Computed values

transition-state theory on ωB97M-V//r²SCAN+rVV10 run on Si(100)-(2×1), with one H on each dimer atom, etch step (*O)2(*SiH)SiF + HF(g) + H2O(g) → (*O)2SiF2 + *SiH2 + H2O(g) (HF breaking the Si-Si dimer bond, with H2O as the proton's relay; O inserted in two of its back bonds), 1.18 nm² cell (remark: r2SCAN+rVV10 missed its lab check on barriers) finished: log10 k_ads→TS (s⁻¹) at 25 °C, adsorbed state as reactant = -11.7, log10 k_ads→TS (s⁻¹) at 250 °C, adsorbed state as reactant = -2.2, log10 k_ads→TS (s⁻¹) at 600 °C, adsorbed state as reactant = 2.8